Calculated properties

When CH2N(a) → HCN(a) + H(a) on the Al-terminated (110) face of Al3Ti is calculated with rev-vdW-DF2 (remark: this method missed its lab check), the intrinsic activation energy of the surface step, from the adsorbed reactant is 1.15 eV.

We ran PBEsol ΔSCF on r2SCAN+rVV10 geometries on a surface O atom (bonded to Si, and to Hf of the adsorbate; 0.4 Å below the adsorbate-free surface's top heavy atom) beside the adsorbed product of the step Hf-O-H* + Zr(NMe2)4 → Hf-O-Zr(NMe2)3* + HNMe2 (earlier: HfCl4 binds at O-H and loses Cl as HCl, then H2O replaces the grafted group's Cl with OH, releasing HCl (three times)) on α-cristobalite SiO2(101) surface with 4.9 single silanol groups per nm² (areal coverage of 0.61 per square nanometer) (remark: its lab check passed, but had no case like this; the product may have lower forms) and found that its binding energy Eb of the oxygen 1s level with respect to the vacuum level of the surface without adsorbates (calibrated to one measured line) is 537.01 eV and its O 1s relative binding energy (substrate line set to zero) is -0.94 eV.